{"formula": "KNaCa3Co8Ge8", "sg": "I4mm, No. 107", "xc": "r2SCAN+rVV10", "calculated density [g/cc]": 5.68, "energy above the lowest-energy combination of other phases [meV atom⁻¹]": 42, "cohesive energy of the solid [eV/atom]": 4.16, "density of states at the Fermi level [per eV per atom]": 0.35}
{"formula": "HgF2", "sg": "P4_2/mnm, No. 136", "xc": "HSE06", "calculated band gap [eV]": 3.4}
{"formula": "TaSiTe", "sg": "P4/nmm", "case": "(001) surface", "xc": "r2SCAN+rVV10", "γ_surf [J m-2]": 0.2}
{"formula": "BiAs3O6", "sg": "R-3m, No. 166", "xc": "HSE06", "formation enthalpy [eV/atom]": -1.2}
{"formula": "Rb2Nb34Sb9Te4I2", "sg": "Imm2, No. 44", "xc": "r2SCAN+rVV10", "calculated density [g/cc]": 7.67, "energy above the lowest-energy combination of other phases [meV atom⁻¹]": 45, "cohesive energy of the solid [eV/atom]": 5.74, "density of states at the Fermi level [per eV per atom]": 0.42}
{"formula": "La2MgO2", "sg": "I4/mmm, No. 139", "xc": "r2SCAN", "calculated density [g/cc]": 4.34, "energy above the lowest-energy combination of other phases [meV atom⁻¹]": 46, "cohesive energy of the solid [eV/atom]": 5.51, "density of states at the Fermi level [per eV per atom]": 0.28}
{"formula": "Ni5OF8", "sg": "Immm", "xc": "r2SCAN+U", "total magnetic moment per atom [μ_B/atom]": 0.0}
{"formula": "RhRu3Te8", "sg": "R-3, No. 148", "xc": "r2SCAN", "total magnetic moment per atom [μ_B/atom]": 0.0}
{"formula": "MoAs23Te12Se24", "sg": "P1, No. 1", "xc": "r2SCAN+rVV10", "B0 [GPa]": 27}
{"formula": "Pt3Sb(110) surface", "sg": "Pm-3m, No. 221", "xc": "r2SCAN", "work function φ [eV]": 4.6}
{"formula": "TiTaAuN(0001) surface", "sg": "R-3m, No. 166", "xc": "r2SCAN", "work function φ [eV]": 4.2}
{"formula": "YHf2(10-12) surface", "sg": "P6/mmm, No. 191", "xc": "r2SCAN", "work function φ [eV]": 3.3}
{"formula": "YHf2N3", "sg": "P-3m1", "xc": "r2SCAN", "calculated density [g/cc]": 10.87, "energy above the lowest-energy combination of other phases [meV atom⁻¹]": 16, "cohesive energy of the solid [eV/atom]": 7.14, "density of states at the Fermi level [per eV per atom]": 0.25}
{"formula": "Ta3CdP2S2(0001) surface", "sg": "R-3m, No. 166", "xc": "r2SCAN", "γ_surf [J m-2]": 0.2}
{"formula": "Sr21B6N20", "sg": "Pm, No. 6", "xc": "r2SCAN", "total magnetic moment per atom [μ_B/atom]": 0.0}
{"formula": "Hf3Cu3Sn3Sb", "sg": "R3c", "xc": "r2SCAN+rVV10", "total magnetic moment per atom [μ_B/atom]": 0.0}